Simulation summary

formula  case  theory  remark  result
amorphous SiO2 surface carrying 4.1 × 10¹⁴ OH/cm²  band of the antisymmetric deformation of CH3 bonded to Si (4 modes per cell) at the reacting site after the step O-H* + SiMe3(OMe) → O-SiMe2(OMe)* + CH4, A_cell = 1.5 nm²  r2SCAN+rVV10  such values missed their lab check in r2SCAN+rVV10; one small patch, and a learned potential made the glass; the product may have lower forms  harmonic wavenumber of the band's lowest mode 1432 cm-1; harmonic wavenumber of the band's highest mode 1448 cm-1
hydroxylated bixbyite-type Y2O3(111) (3.1 bridging OH nm⁻²)  band of the skeletal bend at Mo bonded to Cl and three O (mixed with the skeletal bend at Y bonded to six O; Y-O stretch of O bonded to Mo and Y; 2 modes per cell) at the reacting site after the step O-H* + MoO2Cl2 → O-MoO2Cl* + HCl, A_cell = 1.9 nm²  r2SCAN+rVV10  such values missed their lab check in r2SCAN+rVV10; the product may have lower forms  harmonic wavenumber of the band's lowest mode 330 cm-1; harmonic wavenumber of the band's highest mode 336 cm-1
amorphous HfO2 surface carrying 6.7 × 10¹⁴ OH/cm²  band of the bend of OH bonded to two Hf (mixed with the antisymmetric Hf-O stretch of O bonded to two Hf; the 4th highest in wavenumber of 6 such; 5 modes per cell) at the reacting site before the step O-H* + O-HfCl3* → (O)2HfCl2* + HCl (earlier: HfCl4 binds at O-H and loses Cl as HCl), A_cell = 1.2 nm²  r2SCAN+rVV10  such values missed their lab check in r2SCAN+rVV10; one small patch, and a learned potential made the glass  harmonic wavenumber of the band's lowest mode 793 cm-1; harmonic wavenumber of the band's highest mode 836 cm-1; harmonic wavenumber (as seen by a field normal to the surface) 812 cm-1
Si(100)-(2×1), with one H on each dimer atom  band of the rock of CH3 bonded to Si (mixed with the antisymmetric Si-C stretch of CH3 bonded to Si; the 3rd highest in wavenumber of 3 such; 2 modes per cell) at the reacting site after the step Si-H* + SiMe3Cl → Si-SiMe3* + HCl, 1.2 nm² cell  r2SCAN+rVV10  the product may have lower forms  harmonic wavenumber of the band's lowest mode 671 cm-1; harmonic wavenumber of the band's highest mode 694 cm-1
Ge(100)-(2×1), with one SH and one H on each dimer, and every SH on the same side of the row  band of the symmetric C-H stretch of CH3 bonded to N (6 modes per cell) at the reacting site after the step S-H* + Hf(NMe2)4 → S-Hf(NMe2)3* + HNMe2, 1.3 nm² cell  r2SCAN+rVV10  the product may have lower forms  harmonic wavenumber of the band's lowest mode 2924 cm-1; harmonic wavenumber of the band's highest mode 2946 cm-1; harmonic wavenumber (as seen by a field normal to the surface) 2944 cm-1; harmonic wavenumber (as seen by a field parallel to the surface) 2939 cm-1
β-Si3N4(0001) with 6.0 NH2/nm² and 6.0 NH/nm²  band of the antisymmetric Si-N stretch of NH bonded to two Si (2 modes per cell) at the reacting site before the step N-H* + MoCl5 → N-MoCl4* + HCl, A_cell = 1.5 nm²  r2SCAN+rVV10  such values missed their lab check in r2SCAN+rVV10; less sure, as it couples to atoms that were held  harmonic wavenumber of the band's lowest mode 945 cm-1; harmonic wavenumber of the band's highest mode 953 cm-1; harmonic wavenumber (as seen by a field normal to the surface) 953 cm-1; harmonic wavenumber (as seen by a field parallel to the surface) 947 cm-1
bare Rh(111) surface  band of the symmetric Rh-C stretch of CH bonded to two C and Rh (mixed with the skeletal bend at CH bonded to two C and Rh; 2 modes per cell) at the reacting site after the step RuCp2 → Ru(C5H5)* + C5H5*, A_cell = 1.0 nm²  r2SCAN+rVV10  such values missed their lab check in r2SCAN+rVV10; the product may have lower forms  harmonic wavenumber of the band's lowest mode 362 cm-1; harmonic wavenumber of the band's highest mode 389 cm-1
Ir(111), with a quarter layer of O in fcc hollows (2×2)  band of the bend of CH bonded to two C and Ru (the 5th highest in wavenumber of 6 such; 2 modes per cell) at the reacting site after the step RuCp2 → Ru(C5H5)* + C5H5*, 1.0 nm² cell  r2SCAN+rVV10  such values missed their lab check in r2SCAN+rVV10; the product may have lower forms  harmonic wavenumber of the band's lowest mode 901 cm-1; harmonic wavenumber of the band's highest mode 913 cm-1
hydroxylated anatase TiO2(001), with 4.7 terminal OH per nm²  band of the O-H stretch of weakly hydrogen-bonded OH bonded to Ti (2 modes per cell), 1.3 nm² cell  r2SCAN+rVV10  such values missed their lab check in r2SCAN+rVV10; the real surface's full reconstruction is left out  harmonic wavenumber of the band's lowest mode 3575 cm-1; harmonic wavenumber of the band's highest mode 3590 cm-1